Calculated properties

AlSb(001)–IrGa interface
functional: r2SCAN with HSE06 band edges
remark: this method failed its lab check
φBn: 1.09 eV
φBp: 0.48 eV

I-42m Cu2CdGeTe4(001) on Fd-3m Si(100)
functional: r2SCAN+rVV10
minimum atom–atom distance between film and substrate: 2.26 Å
interfacial dipole energy: 0.04 eV